Calculated properties

Q: What does r²SCAN+SOC give for a neutral missing Cu atom (9-fold site) in MgLaCu intermetallic [P$\bar{6}$2m, No. 189] (pure-element reservoirs, 27-atom supercell) (remark: doubtful: it includes the strain energy of another functional's geometry)?
A: The defect formation enthalpy ΔH$_{f}$ is 0.71 eV.